DFT results

Fm-3m Rh(111) on P63/mmc Zr(0001) by r²SCAN+rVV10 → work of separation 5.60 J/m², shortest interatomic distance across the interface 2.42 Å, work function difference (film minus the substrate) 0.83 eV
GaP(100)/t-ZrO2(100) stack by r²SCAN+rVV10 → work of separation 1.44 J/m², shortest interatomic distance across the interface 1.89 Å, dipole potential step across the interface 1.49 eV
CdCN2(01-12)/LaBr3(10-11) stack by r²SCAN+rVV10 → work of separation 0.35 J/m², shortest interatomic distance across the interface 2.42 Å, dipole potential step across the interface -0.82 eV
HfIr3(110)/ScAl3N4(010) [wurtzite (11-20)] stack by r²SCAN+rVV10 (remark: this method failed a lab check: work of separation) → work of separation 2.57 J/m²
cubic CdSe(110)/Cu2SiSe3(010) stack by r²SCAN+rVV10 → work of separation 0.36 J/m², shortest interatomic distance across the interface 2.38 Å, dipole potential step across the interface -0.36 eV
CuSe2(101)/Ge(100) stack by r²SCAN+rVV10 (remark: this method failed a lab check: work of separation) → work of separation 1.18 J/m²
double-layer ZrTiS4 by r²SCAN+rVV10 (remark: this method failed a lab check: work of separation) → work of separation 0.296 J/m²
Imma BaAg2(011) on Pnma MoGe2(001) by r²SCAN+rVV10 → work of separation 1.64 J/m², shortest interatomic distance across the interface 2.68 Å, work function difference (film minus the substrate) -2.97 eV
La(001)/VB(101) interface by r²SCAN+rVV10 → work of separation 2.98 J/m², work of adhesion (limited to the metal's work of cohesion) 1.68 J/m², equilibrium wetting angle θ_eq 0 degrees, equilibrium interface separation d_eq 2.08 Å
Mo5Si3(110)/trigonal GeO2(10-11) stack by r²SCAN+rVV10 (remark: this method failed a lab check: work of separation) → work of separation 1.91 J/m²
Rh(111) on La-ended La2SiO5(010) (X1 oxyorthosilicate structure) by r²SCAN+rVV10 (remark: this method failed a lab check: a work of adhesion's change between two substrates) → work of separation 1.19 J/m², work of adhesion (limited to the metal's work of cohesion) 1.19 J/m², equilibrium wetting angle θ_eq 124 degrees
BP(110)/SrN2O6(110) stack by r²SCAN+rVV10 → work of separation 0.68 J/m², shortest interatomic distance across the interface 1.52 Å, dipole potential step across the interface 1.01 eV
ZnO(0001)A/Sm2O2S(0001) stack by r²SCAN+rVV10 → work of separation 1.89 J/m², shortest interatomic distance across the interface 2.00 Å, dipole potential step across the interface 1.04 eV
R-3m Pt3Te4(0001) on Fm-3m ZrB12(111) by r²SCAN+rVV10 → work of separation 1.13 J/m², shortest interatomic distance across the interface 2.27 Å, work function difference (film minus the substrate) -0.61 eV
Ru(0001) on AlN(10−10) (wurtzite structure) by r²SCAN+rVV10 (remark: this method failed its lab check) → work of separation 2.83 J/m², work of adhesion (limited to the metal's work of cohesion) 2.83 J/m², equilibrium wetting angle θ_eq 97 degrees
Ti5Si3(10-10)/YN(100) stack by r²SCAN+rVV10 (remark: this method failed a lab check: work of separation) → work of separation 2.76 J/m²
CoGe(100)/Al(111) stack by r²SCAN+rVV10 → work of separation 2.72 J/m², shortest interatomic distance across the interface 2.42 Å, work function difference (film minus the substrate) 0.66 eV
Al3Sc(111) on HfSi(210) (FeB structure) by r²SCAN+rVV10 → work of separation 2.56 J/m², work of adhesion (limited to the metal's work of cohesion) 2.56 J/m², equilibrium wetting angle θ_eq 45 degrees, equilibrium interface separation d_eq 2.01 Å
Fm-3m LaH2(110) on Fd-3m Lu2Sn2O7(110) by r²SCAN+rVV10 (remark: this method failed a lab check: work of separation) → work of separation 2.20 J/m²
Ga(010)/B-terminated HfB2(0001) interface by r²SCAN+rVV10 → work of separation 2.99 J/m², work of adhesion (limited to the metal's work of cohesion) 2.64 J/m², equilibrium wetting angle θ_eq 0 degrees, equilibrium interface separation d_eq 1.94 Å
Fm-3m LaSb(100) on Pmc21 ScAlN2(010) [wurtzite (10-10)] by r²SCAN+rVV10 (remark: this method failed a lab check: work of separation) → work of separation 1.04 J/m²
Sb2Te(0001)/RuP2(010) stack by r²SCAN+rVV10 (remark: this method failed a lab check: work of separation) → work of separation 0.76 J/m²
Hf5Te4(110)/Th(100) stack by r²SCAN+rVV10 → work of separation 1.65 J/m², shortest interatomic distance across the interface 3.11 Å, work function difference (film minus the substrate) -0.04 eV
Pd(111)/CoSi(001) interface by r²SCAN+rVV10 (remark: this method failed its lab check) → work of separation 3.86 J/m², work of adhesion (limited to the metal's work of cohesion) 3.78 J/m², equilibrium wetting angle θ_eq 0 degrees
Pnma SrZrO3(001) on Pmc21 ScAlN2(010) [wurtzite (10-10)] by r²SCAN+rVV10 → work of separation 2.08 J/m², shortest interatomic distance across the interface 1.98 Å, dipole potential step across the interface 0.86 eV
As2Te3(001)/TiO2(112) (I41/amd) stack by r²SCAN+rVV10 → work of separation 0.24 J/m², shortest interatomic distance across the interface 2.89 Å, dipole potential step across the interface -0.62 eV
Pnma Sr2Sn(100) on Fm-3m Cs2SnCl6(100) by r²SCAN+rVV10 → work of separation 0.35 J/m², shortest interatomic distance across the interface 2.76 Å, dipole potential step across the interface -1.44 eV
Fe2B(101)/WN(0001) stack by r²SCAN+rVV10 → work of separation 5.99 J/m², shortest interatomic distance across the interface 2.26 Å, work function difference (film minus the substrate) -1.08 eV
Dy(10-10)/KAlF4(001) stack by r²SCAN+rVV10 (remark: this method failed a lab check: work of separation) → work of separation 0.19 J/m²
Ru(10-11)/ZrSi2(010) stack by r²SCAN+rVV10 → work of separation 5.84 J/m², shortest interatomic distance across the interface 2.34 Å, work function difference (film minus the substrate) -0.41 eV
Mg2Si(110)/YPO4(100) stack by r²SCAN+rVV10 → work of separation 1.07 J/m², shortest interatomic distance across the interface 2.06 Å, dipole potential step across the interface 0.22 eV
SrSiO3(10-1)/BaMg2Bi2(0001) stack by r²SCAN+rVV10 → work of separation 0.67 J/m², shortest interatomic distance across the interface 1.94 Å, dipole potential step across the interface -0.73 eV